Computed values

substitutional hydrogen on an oxygen site, H_O, in amorphous indium gallium zinc oxide (In:Ga:Zn = 4:1:1), defect charge +1, three In–H bonds of 2.02, 2.14 and 2.30 Å, nearest O at 2.47 Å from H; r2SCAN (remark: a learned potential made the glass; this method's wavenumbers just missed their lab check); highest H vibrational frequency in the harmonic approximation: 1080 cm⁻¹; Bader charge of H: -0.51 e
H_O in a-InGaO (In:Ga = 1:5), charge state +1, H bonded to two Ga atoms (1.72 and 1.87 Å), closest O 2.62 Å away from H; r2SCAN (remark: a learned potential made the glass; this method's wavenumbers just missed their lab check); highest H vibrational frequency in the harmonic approximation: 1400 cm⁻¹; Bader charge of H: -0.50 e
interstitial hydrogen in amorphous indium gallium zinc oxide (In:Ga:Zn = 1:2:1), q = -1, H–Ga = 1.61 Å, nearest O at 2.58 Å from H; r2SCAN (remark: a learned potential made the glass; this method's wavenumbers just missed their lab check); highest H vibrational frequency in the harmonic approximation: 1706 cm⁻¹; Bader charge of H: -0.44 e
H_O in a-InSiO (In:Si = 14:1), defect charge +1, three In–H bonds of 1.88, 2.00 and 2.29 Å, nearest O at 2.46 Å from H; r2SCAN (remark: a learned potential made the glass; this method's wavenumbers just missed their lab check); highest H vibrational frequency in the harmonic approximation: 1434 cm⁻¹; Bader charge of H: -0.47 e
H_O in a-InGaO (In:Ga = 1:1), charge state -1, H bonded to two In atoms (1.86 and 1.97 Å), closest O 2.64 Å away from H; r2SCAN (remark: a learned potential made the glass; this method's wavenumbers just missed their lab check); highest H vibrational frequency in the harmonic approximation: 1332 cm⁻¹; Bader charge of H: -0.46 e
H_O in low-density a-InGaZnO4 (5.53 g/cm³), charge -1, H coordinated by Zn at 1.72 Å and In at 1.96 Å, nearest-neighbour O of H at 2.44 Å; r2SCAN (remark: a learned potential made the glass; this method's wavenumbers just missed their lab check); highest H vibrational frequency in the harmonic approximation: 1286 cm⁻¹; Bader charge of H: -0.47 e
substitutional hydrogen on an oxygen site, H_O, in amorphous indium gallium zinc oxide (In:Ga:Zn = 1:1:4), charge +1, H coordinated by Ga at 1.58 Å and Zn at 1.75 Å, nearest-neighbour O of H at 2.60 Å; r2SCAN (remark: a learned potential made the glass; this method's wavenumbers just missed their lab check); highest H vibrational frequency in the harmonic approximation: 1945 cm⁻¹; Bader charge of H: -0.44 e
H_O in a-InZnO (In:Zn = 1:1), charge +1, H coordinated by Zn at 1.77 Å and In at 2.00 Å, nearest-neighbour O of H at 2.85 Å; r2SCAN (remark: a learned potential made the glass; this method's wavenumbers just missed their lab check); highest H vibrational frequency in the harmonic approximation: 1117 cm⁻¹; Bader charge of H: -0.46 e